Simulation summary

Within r2SCAN meta-GGA, SbTiO3 [R3m] is found to have a net spin moment of 0.20 μ_B/atom. Within DFT (PBE), NbFeCoSi [F-43m] (+1.5% uniaxial strain along [110]) is found to have a net spin moment of 0.49 μ_B/atom.